Calculated properties

r2SCAN run on Y3Sc4 (Immm) finished: Sc–Sc nearest-neighbor distance = 3.30 Å, Y–Sc nearest-neighbor distance = 3.39 Å
r2SCAN run on Mg3Pd7P4 (C2/m) finished: Pd–P nearest-neighbor distance = 2.31 Å, Mg–Pd nearest-neighbor distance = 2.81 Å, Mg–P nearest-neighbor distance = 2.82 Å
r2SCAN+U run on SrNi2TeO6 (R3) finished: Te–O nearest-neighbor distance = 1.95 Å, Ni–O nearest-neighbor distance = 2.00 Å, Sr–O nearest-neighbor distance = 2.37 Å
r2SCAN+rVV10 run on GaZr4Se8 (R-3m) finished: Zr–Se nearest-neighbor distance = 2.69 Å, Ga–Se nearest-neighbor distance = 2.82 Å
r2SCAN+rVV10 run on Cs2YPaS4 (P2/m) finished: Y–S nearest-neighbor distance = 2.78 Å, Pa–S nearest-neighbor distance = 2.80 Å, Cs–S nearest-neighbor distance = 3.44 Å
r2SCAN run on Y2Zn2Te (P-6m2) finished: Zn–Zn nearest-neighbor distance = 2.46 Å, Y–Zn nearest-neighbor distance = 3.09 Å, Y–Te nearest-neighbor distance = 3.18 Å
r2SCAN run on LaWB4 (Pbam) finished: B–B nearest-neighbor distance = 1.75 Å, W–B nearest-neighbor distance = 2.41 Å, La–B nearest-neighbor distance = 2.79 Å
r2SCAN run on CrRh5Pt2 (I4/mmm) finished: Cr–Rh nearest-neighbor distance = 2.65 Å, Rh–Rh nearest-neighbor distance = 2.65 Å, Pt–Pt nearest-neighbor distance = 2.70 Å